Calculated properties

Task: estimate the r²SCAN result for P4ON6 [Pnnm].
Answer: shear elastic modulus 76 GPa and Young's modulus E 198 GPa

Task: estimate the r²SCAN result for La4Cu3Bi8 [P-42m].
Answer: shear elastic modulus 29 GPa and Young's modulus E 75 GPa